formula & symmetry & system & theory & remark & result \\
\hline
SiO2 on Si(001) & - & Si atom (bonded to 3 Si at 2.34 to 2.39 Å and 1 P at 2.35 Å; bonded to the added P; 2.4 Å into the Si from the interface) at P on Si's site with added H (charge +2; 2.7 Å into the Si from the interface) in a stack & HSE06 ΔSCF & atoms' shifts narrowly missed their lab check; one small model of the interface; the frozen core made Si's shifts 12% too large in test molecules & BE(Si 2p) − mean BE(Si 2p inside defect-free Si) 1.30 eV \\
SiO2 on 4H-SiC(1-100) & - & Si atom (bonded to 4 O at 1.58 to 1.80 Å; 2.6 Å from the defect's centre; 3.8 Å into the amorphous SiO2 from the interface) at an O vacancy (charge +2; 5.4 Å into the amorphous SiO2 from the interface) in a stack & HSE06 ΔSCF & atoms' shifts narrowly missed their lab check; one small model of the interface; the frozen core made Si's shifts 12% too large in test molecules; includes this model's interface dipole & Si 2p binding energy shift with respect to the average in the interior of defect-free 4H-SiC 4.85 eV \\
HfSiO4 & I41/amd & Al on Si's site next to Si on Hf's site, charge -1, atom: Si with 5 O at 1.70 to 1.91 Å and 1 Si at 2.55 Å, part of the defect & PBEsol ΔSCF on r2SCAN geometries & such values missed their lab check; the frozen core may make Si's shifts 10 to 20% too large & ΔE$_{B}$(Si 2p) relative to the perfect crystal 1.64 eV \\
4H-SiC & P6$_{3}$mc, no. 186 & Sc-for-Si substitution neighboring a B-for-C substitution, 4H polytype, charge 0, on the C site with 4 Si at 1.88 to 1.90 Å and the Si site with 4 C at 1.88 to 1.89 Å, atom: Si with 3 C at 1.86 to 1.91 Å and 1 B at 1.91 Å, 1.9 Å from the defect & r2SCAN ΔSCF & such values missed their lab check; the frozen core may make Si's shifts 10 to 20% too large & Si 2p binding energy shift with respect to the corresponding site in the pristine bulk -0.30 eV; Si 2p core-level binding energy shift relative to the average over Si sites in the perfect crystal -0.31 eV; initial-state contribution to the Si 2p core-level shift relative to the same site in the perfect crystal -0.18 eV; screening contribution to the Si 2p binding-energy shift with respect to the corresponding site in the pristine crystal -0.12 eV \\